Relaxed structures from a DFT study of Gd in place of Ga at the 180° domain wall on (21-30) in wurtzite GaN

They can include metastable forms and reference structures, such as a clean host or a free molecule. Learned potentials proposed many of the starting structures, and made any amorphous part.

The defect with the wall at one place (Ga107GdN108), relaxed in r2SCAN+rVV10:
216
Lattice="10.3488 0 0 0 8.4054 0 -0.0001 2.9988 28.1843" pbc="T T T"
N 2.786 0.244 0.392
N 7.959 0.243 0.391
Ga 4.76 0.26 0.399
Ga 9.934 0.26 0.397
N 0.197 2.028 0.739
Ga 2.173 2.011 0.743
N 5.371 2.03 0.742
Ga 7.347 2.011 0.743
N 2.781 5.658 1.439
N 7.953 5.657 1.438
Ga 9.933 5.662 1.445
Ga 4.759 5.661 1.45
Ga 2.15 7.441 1.744
Ga 7.324 7.441 1.744
N 0.212 7.449 1.753
N 5.386 7.45 1.758
Ga 4.735 2.649 2.445
Ga 9.91 2.649 2.44
N 2.795 2.651 2.451
N 7.968 2.651 2.451
N 0.209 4.44 2.787
Ga 2.151 4.447 2.785
N 5.382 4.44 2.797
Ga 7.324 4.446 2.786
N 2.789 8.051 3.482
Ga 4.735 8.054 3.49
N 7.963 8.051 3.482
Ga 9.909 8.054 3.484
N 0.202 1.444 3.823
Ga 2.15 1.442 3.831
N 5.376 1.446 3.832
Ga 7.323 1.442 3.831
N 2.789 5.048 4.519
Ga 4.735 5.048 4.526
N 7.962 5.047 4.521
Ga 9.908 5.049 4.511
N 0.201 6.846 4.859
Ga 2.151 6.848 4.863
N 5.376 6.848 4.868
Ga 7.325 6.848 4.864
N 2.789 2.045 5.56
Ga 4.736 2.044 5.562
N 7.962 2.045 5.561
Ga 9.911 2.043 5.55
N 0.203 3.842 5.877
Ga 2.15 3.846 5.898
N 5.375 3.844 5.904
Ga 7.321 3.845 5.9
N 2.788 7.449 6.597
Ga 4.736 7.449 6.6
N 7.961 7.448 6.599
Ga 9.911 7.447 6.59
N 0.202 0.84 6.929
Ga 2.149 0.843 6.943
N 5.374 0.843 6.948
Ga 7.323 0.843 6.944
N 2.791 4.447 7.626
Ga 4.736 4.446 7.634
N 7.958 4.447 7.631
Ga 9.905 4.447 7.594
N 0.201 6.236 7.964
Ga 2.15 6.244 7.978
N 5.373 6.246 7.984
Ga 7.32 6.245 7.981
N 2.784 1.445 8.678
Ga 4.734 1.444 8.68
N 7.963 1.443 8.677
Ga 9.914 1.44 8.658
Ga 2.144 3.25 9.008
N 5.377 3.245 9.019
Ga 7.323 3.244 9.015
N 0.198 3.252 8.954
N 2.787 6.843 9.71
Ga 4.735 6.846 9.716
N 7.959 6.841 9.716
Ga 9.906 6.825 9.692
N 0.198 8.609 10.015
Ga 2.145 8.64 10.056
N 5.375 8.646 10.063
Ga 7.321 8.643 10.058
N 2.798 3.868 10.73
Ga 4.733 3.86 10.743
Ga 9.911 3.851 10.675
N 7.955 3.842 10.756
N 0.189 5.649 11.11
Ga 7.327 5.647 11.109
Ga 2.144 5.653 11.104
N 5.38 5.653 11.109
Ga 9.908 9.232 11.726
N 2.798 9.226 11.792
Ga 4.734 9.234 11.799
N 7.951 9.253 11.796
N 0.285 2.577 11.885
Ga 2.189 2.63 12.08
N 5.312 2.647 12.138
Ga 7.255 2.64 12.123
N 2.793 6.267 12.826
Ga 4.731 6.266 12.833
Ga 9.91 6.323 12.838
N 7.956 6.241 12.851
Ga 7.323 8.048 13.188
N 0.183 8.121 13.188
Ga 2.134 8.058 13.19
N 5.38 8.056 13.2
N 2.711 3.25 13.886
Ga 4.7 3.247 13.896
N 7.74 3.24 13.884
Gd 9.963 3.244 13.883
N 5.318 5.061 14.239
Ga 7.256 5.059 14.247
Ga 2.189 5.11 14.258
N 0.285 5.304 14.286
N 2.796 8.615 14.936
Ga 4.725 8.635 14.947
N 7.959 8.641 14.934
Ga 9.905 8.602 14.992
Ga 2.21 2 15.305
N 5.283 2.033 15.278
Ga 7.261 2.007 15.251
N 0.264 1.879 15.453
N 7.948 5.644 15.954
N 2.796 5.674 15.987
Ga 4.757 5.691 15.971
Ga 9.932 5.704 16.004
Ga 2.153 7.434 16.323
Ga 7.347 7.424 16.307
N 5.379 7.455 16.316
N 0.18 7.444 16.381
N 7.391 2.623 17.092
N 2.284 2.658 17.136
Ga 5.412 2.658 17.118
Ga 0.307 2.628 17.194
Ga 8.015 4.39 17.445
Ga 2.869 4.428 17.47
N 4.843 4.441 17.455
N 9.997 4.407 17.455
N 7.426 8.048 18.147
Ga 0.267 8.074 18.198
N 2.247 8.065 18.162
Ga 5.446 8.059 18.163
Ga 2.887 9.841 18.486
N 4.821 9.845 18.486
Ga 8.043 9.838 18.46
N 9.98 9.848 18.536
Ga 0.286 5.047 19.162
N 7.412 5.043 19.16
N 2.229 5.057 19.173
Ga 5.471 5.051 19.163
N 4.82 6.841 19.514
Ga 8.052 6.841 19.503
N 9.993 6.835 19.529
Ga 2.876 6.851 19.51
N 7.411 10.449 20.202
Ga 0.289 10.455 20.246
N 2.237 10.454 20.218
Ga 5.467 10.455 20.216
N 4.823 3.849 20.547
Ga 8.052 3.841 20.548
Ga 2.875 3.848 20.554
N 9.998 3.851 20.558
N 2.237 7.449 21.247
Ga 5.464 7.447 21.246
N 7.41 7.444 21.238
Ga 0.289 7.444 21.257
Ga 2.875 9.248 21.594
N 4.824 9.247 21.59
Ga 8.047 9.245 21.585
N 9.995 9.241 21.608
Ga 0.287 4.448 22.286
N 2.236 4.449 22.283
Ga 5.461 4.445 22.279
N 7.409 4.446 22.277
Ga 2.875 6.247 22.628
N 4.823 6.245 22.625
Ga 8.048 6.245 22.624
N 9.996 6.244 22.634
Ga 0.285 9.847 23.334
N 2.235 9.85 23.326
Ga 5.46 9.848 23.323
N 7.409 9.848 23.319
Ga 2.876 3.245 23.66
N 4.822 3.245 23.661
Ga 8.05 3.243 23.656
N 9.997 3.244 23.665
Ga 0.287 6.848 24.36
N 2.235 6.845 24.358
Ga 5.462 6.848 24.355
N 7.408 6.844 24.355
Ga 2.877 8.642 24.7
N 4.822 8.644 24.704
Ga 8.05 8.641 24.696
N 9.995 8.643 24.71
Ga 0.286 3.845 25.399
Ga 5.461 3.844 25.396
N 7.403 3.85 25.386
N 2.229 3.851 25.389
Ga 2.876 5.642 25.742
N 4.817 5.64 25.734
Ga 8.05 5.641 25.74
N 9.99 5.639 25.737
N 2.225 9.247 26.431
N 7.398 9.246 26.428
Ga 0.287 9.255 26.444
Ga 5.461 9.255 26.441
Ga 2.852 11.035 26.736
N 4.832 11.04 26.746
Ga 8.026 11.035 26.734
N 10.005 11.039 26.746
Ga 0.264 6.279 27.442
N 2.24 6.262 27.445
Ga 5.438 6.279 27.442
N 7.413 6.261 27.444
Ga 2.852 8.031 27.787
N 4.826 8.047 27.794
Ga 8.024 8.03 27.785
N 9.999 8.046 27.792

The defect with the wall at one place (Ga107GdN108), relaxed in r2SCAN+rVV10:
216
Lattice="10.3488 0 0 0 8.4054 0 -0.0001 2.9988 28.1843" pbc="T T T"
N 2.784 0.244 0.391
N 7.958 0.244 0.392
Ga 4.759 0.26 0.399
Ga 9.933 0.26 0.398
N 0.196 2.029 0.739
Ga 2.172 2.012 0.742
N 5.37 2.03 0.741
Ga 7.345 2.012 0.743
N 2.78 5.658 1.438
Ga 4.758 5.662 1.45
N 7.952 5.658 1.438
Ga 9.932 5.663 1.446
Ga 2.15 7.442 1.744
Ga 7.323 7.442 1.745
N 0.211 7.45 1.754
N 5.385 7.451 1.757
Ga 4.735 2.65 2.444
Ga 9.909 2.65 2.44
N 2.794 2.652 2.45
N 7.968 2.652 2.45
N 0.208 4.441 2.788
Ga 2.15 4.447 2.785
N 5.382 4.441 2.797
Ga 7.323 4.447 2.787
N 2.789 8.052 3.482
Ga 4.735 8.055 3.49
N 7.963 8.052 3.483
Ga 9.909 8.055 3.485
N 0.203 1.446 3.823
Ga 2.15 1.443 3.83
N 5.377 1.447 3.831
Ga 7.324 1.443 3.831
N 2.79 5.049 4.519
Ga 4.735 5.049 4.526
N 7.963 5.048 4.521
Ga 9.909 5.05 4.512
N 0.202 6.847 4.86
Ga 2.152 6.849 4.863
N 5.377 6.849 4.868
Ga 7.326 6.849 4.865
N 2.79 2.046 5.559
Ga 4.737 2.045 5.561
N 7.963 2.047 5.561
Ga 9.912 2.044 5.55
N 0.204 3.844 5.878
Ga 2.151 3.847 5.898
N 5.376 3.845 5.904
Ga 7.322 3.847 5.902
Ga 4.737 7.45 6.6
N 7.963 7.45 6.599
Ga 9.912 7.449 6.591
N 2.789 7.45 6.597
N 0.203 0.842 6.93
Ga 2.151 0.845 6.943
N 5.376 0.845 6.947
Ga 7.325 0.845 6.945
N 2.792 4.448 7.627
Ga 4.738 4.447 7.634
N 7.96 4.449 7.632
Ga 9.907 4.449 7.596
N 0.203 6.238 7.965
Ga 2.152 6.245 7.978
N 5.375 6.247 7.984
Ga 7.322 6.247 7.982
N 2.787 1.447 8.677
Ga 4.736 1.446 8.679
N 7.966 1.446 8.677
Ga 9.916 1.443 8.659
N 5.38 3.247 9.019
Ga 7.326 3.247 9.018
N 0.2 3.255 8.958
Ga 2.147 3.252 9.009
N 2.79 6.844 9.711
Ga 4.738 6.846 9.717
N 7.962 6.844 9.716
Ga 9.909 6.828 9.694
N 0.202 8.613 10.015
Ga 2.149 8.642 10.055
N 5.378 8.647 10.06
Ga 7.324 8.646 10.058
N 2.802 3.869 10.731
Ga 4.737 3.861 10.743
Ga 9.913 3.855 10.679
N 7.957 3.845 10.759
N 0.192 5.653 11.112
Ga 2.147 5.654 11.104
N 5.383 5.654 11.11
Ga 7.33 5.651 11.111
Ga 9.911 9.235 11.725
N 2.802 9.227 11.789
Ga 4.738 9.235 11.795
N 7.956 9.257 11.794
N 0.288 2.582 11.89
Ga 2.195 2.631 12.084
N 5.318 2.646 12.137
Ga 7.262 2.644 12.132
N 2.796 6.268 12.828
Ga 4.736 6.263 12.838
Ga 9.916 6.321 12.845
N 7.959 6.249 12.854
N 0.19 8.126 13.189
Ga 2.141 8.063 13.188
N 5.386 8.058 13.195
Ga 7.331 8.059 13.191
N 2.712 3.239 13.891
Ga 4.71 3.245 13.89
N 7.748 3.239 13.89
Gd 9.975 3.227 13.894
Ga 2.19 5.105 14.25
N 5.315 5.062 14.245
Ga 7.259 5.059 14.237
N 0.279 5.295 14.291
N 2.802 8.618 14.932
Ga 4.735 8.626 14.939
N 7.967 8.653 14.935
Ga 9.917 8.596 14.993
Ga 2.197 1.999 15.346
N 5.324 2.03 15.292
Ga 7.263 2.027 15.306
N 0.299 1.873 15.509
N 7.965 5.633 15.971
N 2.807 5.65 16.009
Ga 4.735 5.657 16.008
Ga 9.907 5.674 16.035
Ga 2.155 7.433 16.309
N 5.373 7.439 16.303
Ga 7.346 7.429 16.292
N 0.179 7.427 16.372
N 7.955 2.641 17.003
N 2.808 2.671 17.031
Ga 4.765 2.679 17.018
Ga 9.946 2.637 17.087
Ga 7.355 4.42 17.345
N 0.189 4.429 17.365
Ga 2.169 4.43 17.352
N 5.385 4.447 17.352
N 7.412 8.034 18.138
N 2.24 8.056 18.149
Ga 5.437 8.057 18.146
Ga 0.264 8.076 18.183
Ga 2.858 9.819 18.509
N 4.836 9.829 18.499
Ga 8.003 9.805 18.509
N 9.971 9.82 18.569
N 7.424 5.048 19.186
Ga 0.264 5.057 19.21
N 2.24 5.056 19.191
Ga 5.444 5.056 19.197
Ga 2.872 6.841 19.499
N 4.811 6.844 19.507
Ga 8.049 6.834 19.499
N 9.986 6.843 19.525
Ga 0.285 10.452 20.239
N 2.228 10.456 20.216
Ga 5.457 10.451 20.207
N 7.394 10.453 20.216
Ga 2.871 3.848 20.543
N 4.813 3.841 20.548
Ga 8.046 3.842 20.544
N 9.988 3.841 20.563
N 2.233 7.449 21.239
N 7.406 7.447 21.235
Ga 5.46 7.45 21.242
Ga 0.285 7.45 21.255
Ga 2.871 9.245 21.594
N 4.817 9.247 21.591
Ga 8.045 9.243 21.593
N 9.992 9.244 21.612
Ga 0.285 4.447 22.291
N 2.232 4.446 22.28
Ga 5.459 4.444 22.281
N 7.405 4.444 22.278
Ga 2.87 6.246 22.621
N 4.819 6.244 22.62
Ga 8.043 6.245 22.62
N 9.992 6.244 22.63
Ga 0.282 9.847 23.335
N 2.231 9.85 23.324
Ga 5.456 9.847 23.322
N 7.404 9.848 23.322
Ga 2.872 3.245 23.658
N 4.819 3.244 23.66
Ga 8.046 3.244 23.657
N 9.993 3.244 23.667
Ga 0.283 6.848 24.357
N 2.231 6.845 24.354
Ga 5.458 6.847 24.351
N 7.405 6.844 24.352
Ga 2.873 8.641 24.698
N 4.819 8.643 24.703
Ga 8.047 8.641 24.698
N 9.992 8.642 24.711
Ga 0.283 3.845 25.4
Ga 5.458 3.844 25.396
N 2.226 3.851 25.388
N 7.4 3.85 25.388
Ga 2.873 5.642 25.74
N 4.814 5.64 25.732
Ga 8.047 5.642 25.739
N 9.988 5.639 25.736
N 2.222 9.247 26.429
N 7.396 9.246 26.429
Ga 0.284 9.255 26.444
Ga 5.458 9.254 26.44
Ga 2.85 11.035 26.735
N 4.829 11.039 26.745
Ga 8.024 11.035 26.735
N 10.003 11.039 26.747
Ga 0.262 6.279 27.442
N 2.238 6.262 27.443
Ga 5.436 6.279 27.441
N 7.411 6.261 27.443
Ga 2.85 8.031 27.786
N 4.824 8.047 27.793
Ga 8.022 8.031 27.786
N 9.997 8.046 27.793
